Computed values

| Compound | Symmetry | Case | Functional | Remark | Result |
|---|---|---|---|---|---|
| niobium carbide (NbC) | Fm3̄m, no. 225 | Ag atom occupying a Nb lattice site, chemical potentials bounded by the elemental phases or spontaneous vacancy formation, competing compounds not considered | optB86b-vdW on r2SCAN geometries | not checked against measurements | solution energy (Nb-rich, Ag from bulk Ag) 4.72 eV; solution energy (C-rich, Ag from bulk Ag) 4.60 eV |
| rhodium (Rh) | Fm3̄m, no. 225 | Ca on a lattice site | optB86b-vdW on r2SCAN geometries | not checked against measurements | solution energy (against bulk Ca) 0.33 eV |
| HfB2 | P6/mmm | interstitial Ti | RPBE on r2SCAN geometries | not checked against measurements; may not be converged with the cell's size; it pushes an atom of B off its site | solution energy (against bulk Ti) 11.81 eV |
| excess Y atom in non-crystalline Ni₅₀Zr₅₀ | - | starting positions at the largest voids, after relaxation, mean over sites | PBEsol on r2SCAN geometries | not checked against measurements; a learned potential made the glass | solution energy (against bulk Y) 0.70 eV; solution energy at the easiest hop's saddle (against bulk Y) 2.08 eV |